compound; symmetry; functional; result
triclinic Zr6RuO; P-1, triclinic; r2SCAN meta-GGA; "ε_2^inter(3 eV) 18; ε_2^inter(5 eV) 9.0"
SnSb3; Pmm2; r2SCAN+rVV10; "ε_2^inter(3 eV) 8.9; ε_2^inter(5 eV) 4.3"
hexagonal PaOsSn; P-62m, hexagonal; r2SCAN meta-GGA; "ε_2^inter(0.5 eV) 24; ε_2^inter(0.75 eV) 21; ε_2^inter(1 eV) 26; ε_2^inter(1.25 eV) 27; ε_2^inter(1.5 eV) 23; ε_2^inter(2 eV) 24"
orthorhombic HfRhIrPt; Pmmm, orthorhombic; r2SCAN meta-GGA; "ε_2^inter(3 eV) 30; ε_2^inter(5 eV) 13"
orthorhombic ScPtGaAl; Cmc21, orthorhombic; r2SCAN meta-GGA; "ε_2^inter(0.5 eV) 43; ε_2^inter(0.75 eV) 29; ε_2^inter(1 eV) 25; ε_2^inter(1.25 eV) 23; ε_2^inter(1.5 eV) 29; ε_2^inter(2 eV) 20"
orthorhombic Y5Ru2Te2; Cmce, orthorhombic; r2SCAN+rVV10; "ε_2^inter(3 eV) 13; ε_2^inter(5 eV) 9.2"
rhombohedral CaAu4ZnAl2; R-3m, rhombohedral; r2SCAN meta-GGA; "ε_2^inter(0.5 eV) 63; ε_2^inter(0.75 eV) 66; ε_2^inter(1 eV) 45; ε_2^inter(1.25 eV) 33; ε_2^inter(1.5 eV) 21; ε_2^inter(2 eV) 15"
tetragonal MnCo3; I4/mmm, tetragonal; r2SCAN meta-GGA; "ε_2^inter(0.5 eV) 58; ε_2^inter(0.75 eV) 51; ε_2^inter(1 eV) 41; ε_2^inter(1.25 eV) 31; ε_2^inter(1.5 eV) 28; ε_2^inter(2 eV) 21"
tetragonal Ca2AuGa7; P4mm, tetragonal; r2SCAN meta-GGA; "ε_2^inter(3 eV) 20; ε_2^inter(5 eV) 5.6"
orthorhombic CoGaAl2; Cmcm, orthorhombic; r2SCAN meta-GGA; "ε_2^inter(0.5 eV) 44; ε_2^inter(0.75 eV) 46; ε_2^inter(1 eV) 31; ε_2^inter(1.25 eV) 35; ε_2^inter(1.5 eV) 29; ε_2^inter(2 eV) 26"
MgHfRh2Ga2; P-3m1; r2SCAN meta-GGA; "ε_2^inter(0.5 eV) 82; ε_2^inter(0.75 eV) 33; ε_2^inter(1 eV) 26; ε_2^inter(1.25 eV) 21; ε_2^inter(1.5 eV) 17; ε_2^inter(2 eV) 15"
hexagonal Sc3Pt2Zn3; P-62m, hexagonal; r2SCAN meta-GGA; "ε_2^inter(3 eV) 9.4; ε_2^inter(5 eV) 9.7"
tetragonal vanadium dodecaberyllide; I4/mmm, tetragonal; r2SCAN meta-GGA; "ε_2^inter(0.5 eV) 46; ε_2^inter(0.75 eV) 48; ε_2^inter(1 eV) 32; ε_2^inter(1.25 eV) 25; ε_2^inter(1.5 eV) 19; ε_2^inter(2 eV) 16"
tetragonal Mg2NiIr3Sn4; P-4m2, tetragonal; r2SCAN meta-GGA; "ε_2^inter(3 eV) 10; ε_2^inter(5 eV) 7.1"
orthorhombic TiV2Fe; Immm, orthorhombic; r2SCAN meta-GGA; "ε_2^inter(3 eV) 23; ε_2^inter(5 eV) 10"
monoclinic ScPt2; C2/m, monoclinic; r2SCAN meta-GGA; "ε_2^inter(0.5 eV) 21; ε_2^inter(0.75 eV) 29; ε_2^inter(1 eV) 31; ε_2^inter(1.25 eV) 29; ε_2^inter(1.5 eV) 28; ε_2^inter(2 eV) 22"
triclinic Ag3Zn2Al2; P-1, triclinic; r2SCAN meta-GGA; "ε_2^inter(0.5 eV) 96; ε_2^inter(0.75 eV) 69; ε_2^inter(1 eV) 45; ε_2^inter(1.25 eV) 36; ε_2^inter(1.5 eV) 29; ε_2^inter(2 eV) 23"
tetragonal TaIr3In2; P4/mmm, tetragonal; r2SCAN meta-GGA; "ε_2^inter(0.5 eV) 26; ε_2^inter(0.75 eV) 20; ε_2^inter(1 eV) 22; ε_2^inter(1.25 eV) 27; ε_2^inter(1.5 eV) 25; ε_2^inter(2 eV) 16"
NiIr3Ga4; I4/mmm; r2SCAN meta-GGA; "ε_2^inter(3 eV) 13; ε_2^inter(5 eV) 7.1"
Ni3Zn2Al2; R-3m; r2SCAN meta-GGA; "ε_2^inter(0.5 eV) 32; ε_2^inter(0.75 eV) 24; ε_2^inter(1 eV) 34; ε_2^inter(1.25 eV) 34; ε_2^inter(1.5 eV) 26; ε_2^inter(2 eV) 12"
rhombohedral Ca8LaPt6; R-3, rhombohedral; r2SCAN meta-GGA; "ε_2^inter(3 eV) 12; ε_2^inter(5 eV) 5.6"
orthorhombic V2Rh3Ir3; Pmmm, orthorhombic; r2SCAN meta-GGA; "ε_2^inter(0.5 eV) 41; ε_2^inter(0.75 eV) 61; ε_2^inter(1 eV) 76; ε_2^inter(1.25 eV) 71; ε_2^inter(1.5 eV) 67; ε_2^inter(2 eV) 59"
orthorhombic ZrPdAu2; Pmmn, orthorhombic; r2SCAN meta-GGA; "ε_2^inter(0.5 eV) 58; ε_2^inter(0.75 eV) 28; ε_2^inter(1 eV) 22; ε_2^inter(1.25 eV) 23; ε_2^inter(1.5 eV) 17; ε_2^inter(2 eV) 13"
trigonal Zr2PdAu3Al2; P3m1, trigonal; r2SCAN meta-GGA; "ε_2^inter(0.5 eV) 35; ε_2^inter(0.75 eV) 20; ε_2^inter(1 eV) 24; ε_2^inter(1.25 eV) 22; ε_2^inter(1.5 eV) 15; ε_2^inter(2 eV) 18"